Ir-on-Ir(111) thermal ALD with a CpIr(CH2=CHCH=CH2) half-cycle followed by the CH3CH2OH half-cycle, doses: 10 Pa for 2 s then 100 Pa for 10 s, with 5 s purges by a mean-field microkinetic model on r2SCAN+rVV10//rev-vdW-DF2 (worse than guessing on published processes) (remark: this model missed its lab check; the model has no sink for the precursor's carbon, so any that stays limits growth; no growth of Ir, with solid C favoured; that may be false, as this functional puts deposition too far uphill) -> net growth per cycle (GPC) of Ir at 100 °C 0.00 atoms/nm², net growth per cycle (GPC) of Ir at 200 °C 0.00 atoms/nm², net growth per cycle (GPC) of Ir at 300 °C 0.00 atoms/nm², net growth per cycle (GPC) of Ir at 400 °C 0.00 atoms/nm²
AB-type thermal ALD process (A = Ir(Me-amd)(CO)2, B = Si2H6) for IrSi on Si-terminated IrSi(011) in the b < a < c setting, doses: 10 Pa for 2 s then 100 Pa for 10 s, with 5 s purges, Me-amd: N,N'-dimethylacetamidinate by a mean-field microkinetic model on r2SCAN+rVV10//rev-vdW-DF2 (worse than guessing on published processes) (remark: this model missed its lab check; growth from the precursor alone may be false; the precursor already loosens a ligand as it lands; the model has no sink for the precursor's carbon, so any that stays limits growth; unlimited, CVD-like growth from an endless supply of gas, off the film's composition, with solid C favoured) -> net growth per cycle (GPC) of Ir at 400 °C 29 atoms/nm², net growth per cycle (GPC) of Si at 400 °C 48 atoms/nm²